Simulation summary

r2SCAN+rVV10 gives the reaction N-H* + AlMe3 → N-AlMe2* + CH4 (first ligand exchange) on aminated monoclinic HfO2(001), with 3.8 bridging NH2 and 3.8 bridging OH per nm² (in-plane supercell area of 1.06 nm²) a highest occupied level of the slab (before the step, relative to vacuum) of -6.02 eV, a lowest unoccupied level of the slab (before the step, relative to vacuum) of -1.79 eV and a change in the cell's outward dipole (at the transition state, from the surface before the step) of -0.06 e Å.

r2SCAN+rVV10 predicts that the etch step (*N)SiF3 + ClF3(g) → *N(ClF2) + SiF4(g) (ClF3 breaking the last Si-N back bond; once the site has reacted with 2 HF) on amorphous Si3N4 with F and NH surface densities of 4.3 and 4.3 nm⁻², respectively (reaction site: Si, initial bonds to F: 1.57, 1.58 and 1.58 Å, to N: 1.67 Å, bond broken: 1.67 Å, cell area: 1.16 nm²) (remark: its edge-sharing tetrahedra may be unusually reactive; one patch of a glass that a learned potential made; one site of one small amorphous model; the surface is metastable, as it has a lower form) has a highest occupied level of the slab (after the step, with any gaseous product gone, relative to vacuum) of -6.42 eV, a lowest unoccupied level of the slab (after the step, with any gaseous product gone, relative to vacuum) of -3.73 eV and a change in the cell's outward dipole (after the step, with any gaseous product gone, from the surface before the step) of -0.13 e Å.

r2SCAN+rVV10 predicts that the etch step (*O)Si(OH)3 + H2O(g) → *OH + Si(OH)4(g) (H2O breaking the last Si-O back bond; once the site has reacted with 2 H2O) on a-SiO2 (1.4 free OH nm⁻²) (surface Si with pre-reaction bonds to O of 1.61, 1.63, 1.63 and 1.63 Å, of which the 1.63 Å one breaks, lateral cell area 1.45 nm²) (remark: one patch of a glass that a learned potential made; one site of one small amorphous model; the reference surface relaxed to a lower form; the surface is metastable, as it has a lower form) has a highest occupied level of the slab (before the step, relative to vacuum) of -7.88 eV, a lowest unoccupied level of the slab (before the step, relative to vacuum) of -2.11 eV and a change in the cell's outward dipole (at the transition state, from the surface before the step) of 0.17 e Å.

r2SCAN+rVV10 predicts that the etch step Cl2(g) → Cl (on a further Si and a further Si) + Cl (on the site's own Si), with the surface's Si-Si parted (the first reaction of Cl2 near the Si-Si back bond of (*Si)2SiF2; once the site has reacted with 1 F2) on Si(100)-(2×1), with one F on each dimer atom (1.18 nm² cell) (remark: its k-points omit Γ, so the gap may be too wide) has a highest occupied level of the slab (before the step, relative to vacuum) of -6.76 eV and a lowest unoccupied level of the slab (before the step, relative to vacuum) of -5.31 eV.

r2SCAN+rVV10 gives the reaction O-H* + O-AlH2(NEtMe2)* → (O)2AlH(NEtMe2)* + H2 (later ligand exchange; following O-H* + AlH3(NEtMe2) → O-AlH2(NEtMe2)* + H2; the grafted Al is bonded to one O and one OH of the surface) on α-Al2O3(0001) hydroxylated to 15.3 bridging OH/nm² (in-plane supercell area of 1.37 nm²) a highest occupied level of the slab (before the step, relative to vacuum) of -5.55 eV, a lowest unoccupied level of the slab (before the step, relative to vacuum) of -0.52 eV and a change in the cell's outward dipole (at the transition state, from the surface before the step) of -0.02 e Å.

r2SCAN+rVV10 predicts that the etch step *InF2 + HF(g) → *InF2-F + H (on 1 O), where F is shared with In and In (HF splitting its H-F bond; once the site has reacted with 2 HF) on bare bixbyite In2O3(111) (1.78 nm² cell) has a highest occupied level of the slab (before the step, relative to vacuum) of -6.66 eV, a lowest unoccupied level of the slab (before the step, relative to vacuum) of -5.24 eV and a change in the cell's outward dipole (with the products adsorbed, from the surface before the step) of -0.10 e Å.

r2SCAN+rVV10 predicts that the etch step (*Ge)(*Si)SiF2 + HF(g) + H2O(g) → (*Ge)SiF3 + *SiH + H2O(g) (HF breaking the Si-Si back bond, with H2O as the proton's relay; once the site has reacted with 1 HF) on H-covered Si0.5Ge0.5(100) surface (2×1, 1 H on each dimer atom) (at the Si that loses its 2.35 Å bond, starting from F at 1.60 and 1.61 Å, Si at 2.35 Å and Ge at 2.39 Å, 1.22 nm² surface cell) (remark: its k-points omit Γ, so the gap may be too wide; one random arrangement of the alloy) has a highest occupied level of the slab (before the step, relative to vacuum) of -5.23 eV, a lowest unoccupied level of the slab (before the step, relative to vacuum) of -3.51 eV and a highest occupied level of the slab (after the step, with any gaseous product gone, relative to vacuum) of -5.34 eV.